Calculated properties

Task: estimate the HSE result for N substituting for O near the interface of Al₂O₃ on GaN(0001) (1.1 Å into the amorphous Al2O3 from interface 2, the N face, (000-1), of GaN against Al2O3, at a site bonded to 3 Al) (remark: one site in one model).
Answer: net spin moment, q = +1 0.00 Bohr magnetons, nearest-neighbor distance of the N atom, to N, charge state +1 1.601 Å and IAO charge of the N atom, charge state +1 -0.73 e

Q: What does HSE give for V_Si near the SiO₂/Si₀.₇₅Ge₀.₂₅(001) interface (Si₀.₇₅Ge₀.₂₅ pseudomorphic to Si) (5.0 Å into the Si0.75Ge0.25 from interface 1, at a site bonded to 1 Ge + 3 Si) (remark: one site in one model)?
A: The net spin moment, q = 0 is 0.00 Bohr magnetons and the shortest Si–Si internuclear distance across the vacancy with defect charge q = 0 is 2.55 Å.